| formula | space group | system | method | remark | result |
|---|---|---|---|---|---|
| amorphous In-Ga oxide (In:Ga = 2:1) | - | In atom (bonded to 5 O; to 6 O without the defect; 2.90 Å from the defect) at an O vacancy holding one H (charge -1; as H on metal; the missing O was bonded to 1 In and 2 Ga; nearest metals Ga at 1.7 Å, Ga at 1.9 Å, In at 1.9 Å, In at 3.2 Å and In at 3.3 Å) | HSE06 on r2SCAN geometries | such values missed their lab check, which had only other elements; a learned potential made the glass; it may ionize in a larger cell; metals trap two of the electrons, and in HSE06 such forms are almost never as stable as charge +1; the sign means little, as η is near 1 | indium-115 quadrupolar coupling C_Q 239 MHz |
| Ni(111)/wz-Al0.75Y0.25N(0001)/Ni(111) heterostructure under short-circuit conditions | - | 8 cation planes thick, ordered alloy with zigzag chains of the rarer cation, fcc Ni strained to fit the film, abrupt single-domain model | r2SCAN+rVV10 | not checked against measurements | lower principal value of the electrode's lattice-mismatch strain when fitted to the film (positive if stretched) -0.8 %; principal strain ε_max of the electrode constrained to the film lattice (negative if compressive) 3.1 % |
| a-Ga-Zn-O (cation ratio Ga:Zn = 5:1) | - | O atom (bonded to 3 Ga; 3.01 Å from the defect) at an O vacancy (charge 0; the missing O was bonded to 2 Ga and 1 Zn; nearest metals Ga at 1.6 Å, Ga at 1.6 Å, Zn at 2.3 Å, Ga at 2.9 Å and Ga at 3.2 Å) | r²SCAN | such values missed their lab check; a learned potential made the glass | NQCC C_Q for ¹⁷O 5.45 MHz; η (EFG) 0.42 |
| a-Ga-Zn-O (cation ratio Ga:Zn = 2:1) | - | O atom (bonded to 2 Ga and 1 Zn; 2.87 Å from the defect) at interstitial H (charge +1; as a hydroxyl; nearest metals Ga at 2.4 Å, Zn at 2.5 Å, Zn at 2.6 Å, Ga at 2.8 Å and Ga at 3.1 Å) | HSE06 on r2SCAN geometries | such values missed their lab check; a learned potential made the glass | NQCC C_Q for ¹⁷O 5.40 MHz |
| CHC on N-precovered Rh(111) (6.0 N/nm²) | - | 1.01 nm² cell | optB88-vdW//rev-vdW-DF2 | the same calculation in rev-vdW-DF2 missed its lab check on clean surfaces; the layer has a lower arrangement that the search missed | energy of formation from CH4(g) and H2(g) 3.39 eV; weakening of adsorption relative to the clean surface (positive if weaker) 0.82 eV |
| SiH3 adsorbed on the Mo(110) surface with 2.3 preadsorbed Cp ligands per nm² | - | 1.75 nm² cell | RPBE//rev-vdW-DF2 | the same calculation in rev-vdW-DF2 missed its lab check on clean surfaces | energy of formation from SiH4(g) and H2(g) -1.44 eV |
| near-interface V_O–F defect in the Al2SiO5/GaN(0001) stack | - | 0.8 Å into the amorphous Al2SiO5 from interface 1, the Ga face, (0001), of GaN against Al2SiO5 | HSE | one site in one model | net spin magnetic moment in charge state +1 0.00 μB; shortest bond distance from the F atom, to a neighbouring Al, charge state +1 1.875 Å; net atomic charge on the F atom from IAO population analysis, charge state +1 -0.47 e |
| aqueous conversion of [Ce(C4H5O6)(H2O)6]³⁺ (dodecahedral, singlet, ligand bound by 1 alcohol O and 1 carboxyl O, protonated at alcohol O and carboxyl O ×2) to [Ce(C4H5O6)(H2O)7]³⁺ (tricapped trigonal prismatic, singlet, ligand bound by 1 alcohol O and 1 carboxyl O, protonated at alcohol O and carboxyl O ×2) | - | balanced by liquid water; ligand, in any protonation state: L-tartrate | r2SCAN-D4/SMD//B3LYP-D4 with no outer waters | not checked against measurements | standard Gibbs energy change at 25 °C 2.1 kJ mol⁻¹ |
| amorphous Al2O3 surface with F at an areal density of 7.2 atoms/nm² | - | surface Al atom (bonded to 2 F and O, and to F of the adsorbate; level with the adsorbate-free surface's top heavy atom) beside reacted CF2 (split into CF (on Al and O) and F (on Al)), coverage 0.90 per nm² | PBEsol ΔSCF on r2SCAN+rVV10 geometries | its lab check passed, but had no case like this; one small patch, and a learned potential made the glass; the surface is metastable, as it has a lower form; its calibration, in a metal, may not carry over; other products may be lower | Al 2p3/2 binding energy (referenced to the vacuum level of the adsorbate-free surface, calibrated to one measured line) 81.06 eV |
| zinc-blende GaP | F-43m | Ni on Ga's site, net spin 3 μB at charge 0 and 2 μB at charge -1 | HISS | the carrier changes its orbital on the way; a real capture probably passes through an excited state; from an extrapolated curve; such barriers missed their lab check, and real ones can be far lower | classical thermal barrier for hole capture from the 1D configuration-coordinate model, starting charge state -1 0.01 eV |
| (2×1)-reconstructed Si(100) surface with each dimer atom capped by one Cl | - | F atom (in F5Ta; bonded to Ta; F-Ta 1.87 Å; one of 3 alike) of reacted TaF5 (turned into ClF5Ta (with Cl from the slab, on Si)), coverage 0.85 per nm² | PBEsol ΔSCF on r2SCAN+rVV10 geometries | not checked against measurements; other products may be lower | F 1s chemical shift referenced to gas-phase TaF5, mean of 5 F bonded to Ta -2.44 eV |
| gas-phase oxidative addition NbHCp2 + N2H4 → NbH(NH2)2Cp2 | - | - | ωB97X-D3(BJ) | - | entropy change of the reaction at 298 K and 1 bar -184.2 J/(mol K); ΣZPE(products) − ΣZPE(reactants) 7.0 kJ mol⁻¹ |
| MgO | - | carbon incorporated on the oxygen sublattice (C_O), net spin 1 μB at charge -1 and 0 μB at charge -2 | HISS | - | mass-weighted displacement ΔQ between charge states -1 and -2 1.23 amu^½ Å; largest atomic displacement between the -1 and -2 charge states 0.07 Å |
| bare Ru(0001) | - | band of the C-H stretch of CH3 bonded to N (the 3rd highest in wavenumber of 4 such; 3 modes per cell) at the reacting site after the step Ti(NMe2)4 → Ti(NMe2)3* + NMe2*, 1.0 nm² cell | rev-vdW-DF2 | the product may have lower forms | average length of the stretching bonds 1.116 Å |
| Si2CN4 | No. 41 | bismuth incorporated on the silicon sublattice (Bi_Si), with chemical potentials relative to the elements of 0 eV for Bi and -2.98 eV for Si | r2SCAN with HSE06 band edges | the host itself is unstable; the chemical potentials are unsure; not converged with the cell's size; an unsure finite-size correction; not checked against measurements | defect formation energy at the valence band maximum (q = -3) 15.79 eV |
| rutile GeO2 | P42/mnm | Al on Ge's site next to Ga on Ge's site, charge 0, spin 1, about Cs symmetry, nucleus: Ge with 6 O at 1.83 to 1.95 Å, 1.95 Å from the atom with the most spin | HSE | - | CQ(⁷³Ge) 21.2 MHz; quadrupole asymmetry parameter 0.29; ∫(ρ↑ − ρ↓) dV over the atom's Voronoi cell -0.008 electrons; integrated s spin density inside the atomic PAW sphere -0.003 electrons; site-projected net spin of p character (PAW sphere) -0.008 electrons; Nd↑ − Nd↓ in the atom's PAW sphere -0.002 electrons |
| a-In-Zn-O (cation ratio In:Zn = 2:1) | - | H atom (neighbours In at 1.83 Å (which has 4 O), In at 1.91 Å (5 O); nearest O at 2.88 and 2.95 Å) at an O vacancy holding one H (charge -1; as H on metal; the missing O was bonded to 3 In; nearest metals In at 1.8 Å, In at 2.0 Å, In at 3.0 Å, In at 3.5 Å and Zn at 3.5 Å) | HSE06 on r2SCAN geometries | such values missed their lab check, which had only other elements; a learned potential made the glass; it may ionize in a larger cell; metals trap two of the electrons, and in HSE06 such forms are almost never as stable as charge +1; includes a lasting rearrangement of the glass | ²H quadrupolar coupling constant (C_Q) 0.080 MHz; η (EFG) 0.05 |
| a-Ga-Zn-O (cation ratio Ga:Zn = 1:5) | - | mean spectrum of 8 random O atoms, defect-free, quenched sample 6, 1 eV broadening, energy scale calibrated to ZnO's measured peak | r2SCAN with half a core hole | not checked against measurements; a learned potential made the glass | O K-edge XANES peak cross-section (only peak) 1.13 Mb |
| N2 interstitial in amorphous In-Zn oxide with a cation ratio of In:Zn = 1:3 | - | at a site beside a void where it rests at charge 0 as an N2 molecule, with N bonded to no metal, and N bonded to Zn at 2.27 Å, Fermi level at the conduction band minimum, against N2 gas | HISS | a learned potential made the glass; not checked against measurements; without dispersion; one site in one model | E_f (q = 0) 1.23 eV |
| the reaction RuF* → Ru* + F* on Ru/Si-terminated CsCl-type RuSi(110) precovered with 14.4 Ru per nm² | - | 0.97 nm² cell | harmonic transition-state theory on optB88-vdW//rev-vdW-DF2 | the same calculation in rev-vdW-DF2 missed its lab check on clean surfaces' barriers; the surface itself rearranges; the program warned about an electronic state | log10 k_fwd (s⁻¹) at 200 °C 5.2; log10 k_fwd (s⁻¹) at 300 °C 6.5; log10 k_fwd (s⁻¹) at 400 °C 7.4; log10 of the reverse rate constant in s⁻¹ at 300 °C, per site at unit coverages 6.2 |
| C interstitial near the interface of SiO2 on both c-plane faces of 4H-SiC (model no. 3) | - | 1.5 Å into the 4H-SiC from interface 1, the Si face, (0001), of 4H-SiC against SiO2, bonded to 2 C + 1 Si at charge +2, bonded to 1 C + 3 Si at charge -2 | HSE | one site in one model; its depth differs with its charge; this method missed its lab check | isotropic C-13 HFC of the atom with the most spin, q = -1 101.9 MHz |
| ordered In0.25Al0.75As | No. 215 | germanium incorporated on the arsenic sublattice (Ge_As), an ordered alloy | DD-RSH-CAM | this method missed its lab check | lowest stable charge state -1 e |
| an O vacancy with 2 N in place of 2 O beside it near the interface of amorphous SiO2 on amorphous InGaZnO4 | - | 1.3 Å into the amorphous InGaZnO4 from interface 1 | HSE | one site in one model; a metastable level; the glass itself may hold the carrier; the defect moves or rebonds away from this site; a nearby site is lower; a lower state of another sort isn't counted; includes a wider rearrangement of the stack; an unsure charge correction; this method missed its lab check | defect level (+5/+4) above EV of a-InGaZnO4 2.55 eV |
| (101)-oriented alpha-cristobalite SiO2 with 4.9 Q3 Si-OH surface sites per nm² | - | band of the torsion of OH bonded to Si (one mode per cell) at the reacting site before the step Hf-O-H* + ZnEt2 → Hf-O-ZnEt* + C2H6 (earlier: HfCl4 binds at O-H and loses Cl as HCl, then H2O replaces the grafted group's Cl with OH, releasing HCl (three times)), 1.6 nm² cell | r2SCAN+rVV10 | such values missed their lab check in r2SCAN+rVV10 | ν̃_harm 813 cm⁻¹ |
| cubic Y2O3 | Ia-3 | Co on Y's site, on the Y site with 6 O neighbours at a mean 2.28 Å, net spin 3 μB at charge +1 and 4 μB at charge 0, in a metastable form at charge +1 | DD-r2SCAN | the same atoms are lower as another defect | (0/+) donor level above the valence band 1.03 eV; (0/+) donor level below the conduction band 5.79 eV |
| regular Si-Ge bond near the interface of SiO2 on Ge(001) | - | 0.2 Å into the amorphous SiO2 from interface 2, total charge +1, reaction: Si-H-Ge → Si-Ge + H on a nearby anion | HISS | one path at one site in one model; an end point may not be fully relaxed; more than one step, with one saddle converged; not checked against measurements | forward energy barrier 1.30 eV |
| zircon-type HfSiO4 | - | yttrium-hydrogen pair (Y_Hf–H_i), in its lowest form at each charge | r²SCAN | the pair may not be bound; not checked against measurements | (2−/0) transition level above the valence band 4.23 eV; dε(0/-2)/dP, referenced to the VBM 8 meV/GPa; linear pressure coefficient of E_CBM − ε(0/-2) 17 meV/GPa |
| wurtzite GaN | P63mc | Be on Ga's site next to a vacancy of Ga, in its lowest form at each charge | HSE | the spin is unsure; not checked against measurements | change in defect formation energy at -1.5% volumetric strain under hydrostatic deformation, charge state -1, Fermi level at the VBM -74 meV; change in defect formation energy at +1.5% volumetric strain under hydrostatic deformation, charge state -1, Fermi level at the VBM 49 meV; strain-induced shift in formation energy under -2% in-plane biaxial strain on (001), q = -1, EF = E_VBM -262 meV; strain-induced shift in formation energy under +2% in-plane biaxial strain on (001), q = -1, EF = E_VBM -62 meV; change in defect formation energy at -1% strain under uniaxial stress along [100] for charge state -1, most favorable orientation, Fermi level at the VBM -88 meV; change in defect formation energy at +1% strain under uniaxial stress along [100] for charge state -1, most favorable orientation, Fermi level at the VBM -34 meV |
| 6-atom In cluster on the Pt(111) surface | - | lowest form found, unreacted with the surface | r2SCAN+rVV10 | this method missed its lab check; a larger cell may hold a lower, longer shape; the program warned about an electronic state | per-atom dissociation energy of the supported cluster into isolated adatoms -0.13 eV; E_(N−1) + E1 − EN (adsorbed clusters and isolated adatom) -0.20 eV; binding energy per atom relative to free atoms (positive = bound) 4.05 eV; binding energy relative to separate adsorbed clusters of 4 and 2 atoms (positive if bound) -0.26 eV; binding energy relative to separate adsorbed clusters of 3 and 3 atoms (positive if bound) -0.32 eV |
| silver interstitial in amorphous Zn2SiO4 | - | charge +2, Fermi level at mid-gap, mean over cells' lowest sites | DD-PBE0 on r2SCAN geometries | not checked against measurements; a learned potential made the glass | solution energy (atomic Ag reference) -0.69 eV |
| NbSi2 | No. 180 | unsupported Ø 0.82 nm nanowire with [10-10] axial orientation, made, 30 atoms per repeat, as Nb10Si20, 300 K, current along the wire | PBEsol on rescaled r2SCAN geometries | not checked against measurements; its moments gain little, and may vanish with more k-points | ballistic conductance at E − EF = -0.2 eV 3.37 G₀; ballistic conductance at E − EF = -0.1 eV 3.11 G₀; ballistic conductance at E − EF = +0.1 eV 2.93 G₀; ballistic conductance at E − EF = +0.2 eV 2.29 G₀ |
| fully NH-covered TiN(111), with NH on the N sites that continue the bulk lattice | - | Ta atom (in C8H24N4Ta; bonded to 4 N, and to N of the surface) of the adsorbed product of the step N-H* + Ta(NMe2)5 → N-Ta(NMe2)4* + HNMe2, coverage 1.08 per nm² | PBEsol ΔSCF on r2SCAN+rVV10 geometries | not checked against measurements; an idealized termination; the product may have lower forms; less sure for a transition metal in a compound | core-level Ta 4f7/2 binding-energy shift (relative to Ta bonded to 5 N in gaseous Ta(NMe2)5, after adding the adsorbate-free surface's work function) -1.89 eV |